Relaxed structures from a DFT study of the reaction N-H* + SbCl3 → N-SbCl2* + HCl (first ligand exchange) on β-Si3N4(0001) with 6.0 NH2 and 6.0 NH per nm²

They can include metastable forms and reference structures, such as a clean host or a free molecule. Learned potentials proposed many of the starting structures, and made any amorphous part.

A slab (Cl2H44N69SbSi45), relaxed in r2SCAN+rVV10 with the first 60 atoms held:
161
Lattice="13.1581 0 0 -6.5791 11.3953 0 0 0 25" pbc="T T F"
H 10.907 0.976 6
H 6.859 1.361 6
H 1.971 1.461 6
H 4.328 4.775 6
H 0.28 5.159 6
H 8.55 5.26 6
H -2.251 8.573 6
H 6.859 8.958 6
H 1.971 9.058 6
H 4.546 1.866 6.36
H -0.657 2.727 6.36
H 9.268 3.005 6.359
H -2.033 5.664 6.36
H 5.922 6.525 6.36
H 2.69 6.803 6.359
H 4.546 9.463 6.36
H -0.657 10.323 6.36
H -3.89 10.602 6.359
N 8.772 0 7.197
Si 10.487 0.212 7.197
Si 7.731 1.378 7.197
Si 1.52 2.207 7.197
N -0.203 2.392 7.197
N 4.609 2.426 7.197
N 8.752 2.779 7.197
N 2.193 3.798 7.197
Si 3.908 4.011 7.197
Si 1.152 5.177 7.197
Si 8.099 6.006 7.197
N -1.97 6.225 7.197
N 6.376 6.19 7.197
N 2.173 6.577 7.197
N -4.386 7.597 7.197
Si -2.672 7.809 7.197
Si 7.731 8.975 7.197
Si 1.52 9.804 7.197
N -0.203 9.989 7.197
N 4.609 10.023 7.197
N -4.406 10.375 7.197
N 4.386 0 8.649
N 10.985 1.02 8.649
N 1.97 1.372 8.649
N 6.782 1.406 8.649
Si 5.059 1.591 8.649
Si -1.152 2.42 8.649
Si 9.251 3.586 8.649
N -2.193 3.798 8.649
N 4.406 4.818 8.649
N 0.203 5.205 8.649
N 8.549 5.171 8.649
Si -1.52 5.39 8.649
Si 5.427 6.218 8.649
Si 2.672 7.384 8.649
N 4.386 7.597 8.649
N -2.173 8.617 8.649
N 1.97 8.969 8.649
N 6.782 9.003 8.649
Si 5.059 9.188 8.649
Si -1.152 10.017 8.649
Si -3.908 11.183 8.649
N 8.771 0 10.14
Si 10.493 0.202 10.103
Si 7.736 1.393 10.106
Si 1.505 2.207 10.103
N -0.221 2.39 10.096
N 4.621 2.413 10.096
N 8.76 2.792 10.095
N 2.193 3.798 10.13
Si 3.914 3.998 10.103
Si 1.158 5.188 10.103
Si 8.085 6.006 10.103
N -1.963 6.212 10.095
N 6.36 6.191 10.094
N 2.181 6.591 10.094
N -4.386 7.597 10.129
Si -2.666 7.797 10.103
Si 7.74 8.987 10.101
Si 1.504 9.806 10.097
N -0.22 9.989 10.095
N 4.617 10.012 10.094
N -4.399 10.39 10.095
N 1.955 8.974 11.55
Si 5.08 9.185 11.55
N 4.385 0.001 11.649
N 10.985 1.002 11.56
N 1.951 1.377 11.557
N 6.8 1.416 11.564
Si 5.078 1.588 11.56
Si -1.164 2.41 11.559
Si 9.245 3.602 11.556
N -2.194 3.799 11.649
N 4.408 4.804 11.555
N 0.215 5.221 11.556
N 8.531 5.175 11.556
Si -1.505 5.388 11.557
Si 5.417 6.206 11.556
Si 2.671 7.398 11.553
N -2.171 8.599 11.557
N 6.797 9.016 11.555
Si -1.169 10.005 11.554
Si -3.913 11.2 11.557
N 4.388 7.6 11.65
N -0.155 2.424 12.937
N 4.559 2.458 12.934
N 8.754 2.719 12.933
N 6.423 6.217 12.936
N -2.016 6.254 12.937
N 2.182 6.52 12.937
N -0.158 10.014 12.932
N 4.563 10.057 12.928
N -4.407 10.323 12.938
Si 10.479 0.235 13.029
Si 7.715 1.369 13.041
Si 1.54 2.211 13.022
Si 3.896 4.029 13.021
Si 1.141 5.161 13.021
Si 8.118 6.006 13.022
Si -2.68 7.827 13.027
Si 7.724 8.959 13.019
Si 1.528 9.808 13.001
N 2.192 3.802 13.18
N -4.387 7.597 13.183
N 2.191 11.389 13.237
H 4.15 1.826 13.622
H 9.495 2.711 13.631
H -0.494 3.101 13.621
H -2.416 5.622 13.629
H 2.956 6.441 13.6
H 6.073 6.878 13.628
H 4.224 9.405 13.629
H -3.651 10.279 13.62
H -0.516 10.657 13.637
N 10.938 1.13 14.426
N 6.712 1.329 14.428
N 2.103 1.383 14.426
N 4.328 4.94 14.421
N 0.147 5.103 14.432
N 8.674 5.173 14.429
H 1.771 7.936 14.418
N -2.255 8.729 14.432
N 2.019 8.924 14.41
N 6.721 8.902 14.43
H 1.804 0.429 14.57
H 11.91 1.361 14.566
H 6.02 2.047 14.572
H 8.336 4.235 14.588
H 5.303 5.139 14.588
H -0.511 5.858 14.568
H -1.286 8.93 14.629
H 6.121 9.698 14.594
H 7.043 0.927 15.291
H 10.454 0.943 15.29
H 2.071 1.917 15.282
H 3.845 4.693 15.273
H 0.654 4.912 15.285
H 8.654 5.719 15.278
H -2.74 8.461 15.276
H 7.215 8.647 15.274
Sb 2.346 9.75 16.173
Cl 0.078 10.091 16.904
Cl 2.638 7.65 17.239

A slab (Cl2H44N69SbSi45), relaxed in r2SCAN+rVV10 with the first 60 atoms held:
161
Lattice="13.1581 0 0 -6.5791 11.3953 0 0 0 25" pbc="T T F"
H 10.907 0.976 6
H 6.859 1.361 6
H 1.971 1.461 6
H 4.328 4.775 6
H 0.28 5.159 6
H 8.55 5.26 6
H -2.251 8.573 6
H 6.859 8.958 6
H 1.971 9.058 6
H 4.546 1.866 6.36
H -0.657 2.727 6.36
H 9.268 3.005 6.359
H -2.033 5.664 6.36
H 5.922 6.525 6.36
H 2.69 6.803 6.359
H 4.546 9.463 6.36
H -0.657 10.323 6.36
H -3.89 10.602 6.359
N 8.772 0 7.197
Si 10.487 0.212 7.197
Si 7.731 1.378 7.197
Si 1.52 2.207 7.197
N -0.203 2.392 7.197
N 4.609 2.426 7.197
N 8.752 2.779 7.197
N 2.193 3.798 7.197
Si 3.908 4.011 7.197
Si 1.152 5.177 7.197
Si 8.099 6.006 7.197
N -1.97 6.225 7.197
N 6.376 6.19 7.197
N 2.173 6.577 7.197
N -4.386 7.597 7.197
Si -2.672 7.809 7.197
Si 7.731 8.975 7.197
Si 1.52 9.804 7.197
N -0.203 9.989 7.197
N 4.609 10.023 7.197
N -4.406 10.375 7.197
N 4.386 0 8.649
N 10.985 1.02 8.649
N 1.97 1.372 8.649
N 6.782 1.406 8.649
Si 5.059 1.591 8.649
Si -1.152 2.42 8.649
Si 9.251 3.586 8.649
N -2.193 3.798 8.649
N 4.406 4.818 8.649
N 0.203 5.205 8.649
N 8.549 5.171 8.649
Si -1.52 5.39 8.649
Si 5.427 6.218 8.649
Si 2.672 7.384 8.649
N 4.386 7.597 8.649
N -2.173 8.617 8.649
N 1.97 8.969 8.649
N 6.782 9.003 8.649
Si 5.059 9.188 8.649
Si -1.152 10.017 8.649
Si -3.908 11.183 8.649
N 8.772 -0.001 10.127
Si 10.492 0.202 10.101
Si 7.739 1.389 10.101
Si 1.508 2.208 10.103
N -0.216 2.395 10.093
N 4.62 2.415 10.097
N 8.761 2.79 10.093
N 2.198 3.8 10.133
Si 3.918 4.002 10.11
Si 1.157 5.185 10.102
Si 8.089 6.004 10.102
N -1.961 6.211 10.095
N 6.358 6.198 10.11
N 2.18 6.586 10.094
N 8.77 7.595 10.117
Si -2.668 7.795 10.099
Si 7.735 8.982 10.103
Si 1.502 9.807 10.1
N -0.221 9.989 10.095
N 4.618 10.012 10.088
N -4.406 10.389 10.094
Si 5.078 1.573 11.549
N 8.543 5.173 11.549
Si 2.655 7.405 11.548
Si 5.07 9.188 11.547
N 10.993 1.004 11.552
N 1.952 1.376 11.556
N 6.795 1.413 11.555
Si -1.162 2.41 11.554
Si 9.249 3.598 11.556
N -2.191 3.798 11.65
N 4.414 4.799 11.584
N 0.216 5.217 11.556
Si -1.506 5.388 11.56
Si 5.41 6.22 11.569
N 4.372 7.603 11.642
N -2.175 8.595 11.551
N 1.94 8.974 11.554
N 6.787 8.998 11.559
Si -1.171 9.995 11.555
Si -3.916 11.195 11.555
N -2.197 11.388 11.643
N -0.159 2.415 12.937
N 4.569 2.428 12.938
N 8.756 2.714 12.933
N -2.011 6.256 12.942
N 2.167 6.517 12.928
N -0.174 9.996 12.943
N 4.518 10.038 12.919
N -4.414 10.327 12.936
Si 10.471 0.235 13.016
Si 7.721 1.356 13.022
Si 1.532 2.198 13.024
Si 3.883 3.981 13.025
Si 1.136 5.156 13.022
Si 8.123 5.999 13.019
N 6.404 6.228 12.992
Si -2.696 7.822 13.015
Si 7.726 8.959 13.029
Si 1.518 9.808 13.016
N 8.756 7.586 13.12
N 2.182 3.795 13.17
N 2.189 11.389 13.172
H 3.97 9.423 13.52
H 4.143 1.792 13.612
H 9.508 2.665 13.62
H -0.506 3.083 13.625
H -2.422 5.629 13.634
H -3.66 10.278 13.622
H -0.52 10.656 13.638
H 5.914 5.664 13.69
H 2.807 6.67 13.697
N 10.916 1.128 14.422
N 6.728 1.266 14.43
N 2.113 1.388 14.43
N 0.159 5.096 14.436
N 8.666 5.163 14.415
N -2.311 8.726 14.429
N 2.083 8.969 14.421
H 11.899 1.34 14.521
H 8.409 4.191 14.508
N 4.449 4.726 14.495
N 6.867 9.094 14.517
H 1.838 0.433 14.601
H 6.024 1.971 14.578
H -0.525 5.817 14.605
H 1.638 8.094 14.658
H -1.346 8.914 14.652
H 6.555 10.047 14.686
H 5.194 4.257 14.994
H 3.751 5.014 15.165
Sb 5.377 7.926 15.172
H -2.852 8.489 15.249
H 2.224 9.536 15.246
H 10.568 0.712 15.278
H 7.215 1.036 15.284
H 2.107 1.934 15.279
H 0.594 4.769 15.285
H 8.5 5.665 15.279
Cl 4.693 9.657 16.745
Cl 6.659 6.653 16.772
